Na2HgI4 (No. 227) by HSE06 hybrid DFT => theoretical Eg (direct) 2.24 eV, theoretical Eg (with SOC) 1.91 eV, theoretical Eg^dir (with SOC) 1.91 eV
CsLiPaTe3 (No. 11) by r2SCAN+rVV10 shifted to the HSE06 gap => refractive index n (λ → ∞) 2.27, ε∞ 5.15, index of refraction at 589 nm 2.43, long-wavelength birefringence 0.162, birefringence Δn at 589 nm 0.234, E_onset (direct absorption, α = 1/μm) 2.30 eV
Cs2TlRhF6 (No. 225) by r2SCAN meta-GGA => E_form -2.42 eV per atom
C13H13N5O6 (No. 2) by r2SCAN+rVV10 => effective mass of holes at 2° to the b-axis 1.9 m_e, valence-band hole effective mass at an angle of 11° to c 39 m_e
Cd3SnBr8 (No. 166) by r2SCAN+rVV10 => mn* parallel to the (001) plane 0.34 m_e, electron effective mass along the c axis 0.38 m_e
TlCeNbO5 (C2/c) by r2SCAN meta-GGA => NN Nb–O separation 1.84 angstrom, NN Ce–O separation 2.13 angstrom, NN Tl–O separation 2.63 angstrom
C9H18AgClN6S3 (R3c) by r2SCAN+rVV10 => E_form -0.18 eV per atom
Nb6Sn5 (No. 71) by r2SCAN meta-GGA => average net Bader charge per Nb atom 0.55 e, average net Bader charge per Sn atom -0.66 e
Rb6Cu2O5 (No. 8) by r2SCAN meta-GGA => total magnetic moment per atom 0.15 Bohr magnetons per atom
AgIn4AlSe8 (No. 111) by r2SCAN+rVV10 => C11 51.0 GPa, C12 31.8 GPa, C13 25.7 GPa, C33 40.8 GPa, C44 18.8 GPa, C66 26.7 GPa
La2NiGa7 (No. 99) by r2SCAN meta-GGA => reflectance (λ = 450 nm) 57 %, reflectance (λ = 550 nm) 59 %, reflectance (λ = 633 nm) 60 %, reflectance (λ = 650 nm) 59 %
Mg8Ni2In3 (No. 65) by r2SCAN meta-GGA => density of states at the Fermi level 0.37 per eV per atom